| compound | case | theory | remark | peak cross-section of the O K-edge absorption (1st of 3 peaks) [Mb] | peak cross-section of the O K-edge absorption (2nd of 3 peaks) [Mb] | peak cross-section of the O K-edge absorption (3rd of 3 peaks) [Mb] |
|---|---|---|---|---|---|---|
| a-GaZnO (Ga:Zn = 1:1) | O atom (neighbours Ga at 1.88 Å (which has 4 O), Zn at 2.01 Å (4 O), Zn at 2.04 Å (4 O), Zn at 2.07 Å (4 O); 3.14 Å from the defect) at an O vacancy (charge +2; the missing O was bonded to 2 Ga and 1 Zn; nearest metals Ga at 3.0 Å, Zn at 3.0 Å, Ga at 3.0 Å, Ga at 3.0 Å and Ga at 3.7 Å), broadening = 1 eV, energy calibrated to expt. ZnO peak | r2SCAN with a full core hole | not checked against measurements; a learned potential made the glass; includes a lasting rearrangement of the glass | 1.24 | 0.40 | 0.39 |
| a-InZnO (In:Zn = 2:1) | O atom (neighbours In at 2.04 Å (which has 5 O), In at 2.12 Å (6 O), In at 2.30 Å (6 O), In at 2.42 Å (6 O)), quenched sample no. 2, free of defects, convolved with a 1 eV broadening function, energies calibrated on the observed peak of ZnO | r2SCAN with a full core hole | not checked against measurements; a learned potential made the glass | 0.86 | 0.65 | 0.85 |